Simulation summary

La-Hf-Pd compound LaHf$_{2}$Pd$_{9}$ [P4/mmm], titanium incorporated on the hafnium sublattice, substituted fraction x = 1/4
functional: DFT (r2SCAN)
energy of substitution: 1.02 eV

AsGaIn$_{2}$P$_{2}$ [Cm]
functional: r²SCAN+D3(BJ)-ATM
electron effective mass m*: 0.07 m0

Mo-Ir compound Mo$_{3}$Ir [Pm$\bar{3}$n], lithium incorporated on the iridium sublattice, substituted fraction x = 1/8
functional: DFT (r2SCAN)
lattice parameter along the a axis: 4.957 Å
mean distance between the dopant and its 12 nearest neighbours: 2.728 Å
change in average atomic volume: -0.632 %

NaCl-type ruthenium monohydride, (110) surface plane, film 5.6 angstroms in thickness
functional: hybrid DFT (HSE06)
remark: doubtful: it includes the strain energy of another functional's geometry
specific surface energy: 2.46 J/m²

HgZn3STe3 [P3m1], (11-20) surface, 4.2 Å film
functional: DFT (r2SCAN)
average nearest-neighbour interatomic distance: 2.473 Å
slab thickness between the outermost nuclei: 3.097 Å
min. internuclear distance: 2.252 Å

Sc$_{4}$InS$_{2}$ (scandium indium sulfide) [Cmcm], neutral vacancy on the sulfur sublattice, 28-atom cell, chemical potentials of the pure elements
functional: DFT (r2SCAN)
energy of formation: 4.88 eV

zirconium tritelluride [P2$_{1}$/m]
functional: r²SCAN+D3(BJ)
mean density of states in a window of roughly ±0.4 eV centred on E$_{F}$: 0.278 states/eV per atom

NbSi (niobium silicide) [P2$_{1}$3]
functional: hybrid DFT (HSE06)
mean density of states in a window of roughly ±0.4 eV centred on E$_{F}$: 0.331 states/eV per atom